First-principles data

crystal & space group & case & method & work function [eV] \\
\hline
NiSi & - & (010)-cut slab, thickness of about 10 Å, with substitution of the outermost Ni by Co & AM05 & 4.71 \\
rock-salt InN & Fm-3m & (001) surface, 9.3 Å film & PBEsol & 4.32 \\
(100) NiRu surface & C2/m & slab thickness = 12.5 Å & LDA & 5.33 \\
(010) Ni2Pd4Si3 surface & Amm2 & slab thickness = 10.6 Å & PBEsol & 4.81 \\